Computed values

Compound & Space group & System & Method & Remark & net unpaired spin inside the atomic Voronoi polyhedron [electrons] \\
\hline
orthorhombic HfO$_2$ & No. 29 & Lu substituting for Hf (LuHf), charge 0, spin 1/2, about C1 symmetry, nucleus: Hf with 7 O at 2.03 to 2.24 Å, 2.24 Å from the atom with the most spin & PBEsol on HSE06 geometries & a lower, rearranged state exists; the defect's images may have set the spin's place; the electron may be partly the host's own & -0.003 \\